First-principles data

Formula & Space group & System & Method & Substitutional energy [eV] \\
\hline
CaZn3Ga & I4mm & substitutional indium impurity at the gallium site (InGa), site fraction 1/5 & r²SCAN+SOC & 0.33 \\
BaPt3 & C2/m & Hf substituting for Ba (20-fold site), 1 in 9 & PBEsol & 1.06 \\
rutile plumbic oxide & - & substitutional rhenium impurity at the lead site (RePb), site fraction 1/8 & MACE-MPA-0+D3(BJ) (machine-learned potential) & -3.27 \\
Fe3Co4NiB4 & Cm & substitutional ruthenium impurity at the iron site (RuFe) (next to 4 B, 5 Co, 3 Fe and 3 Ni), site fraction 1/9 & PBEsol & 0.71 \\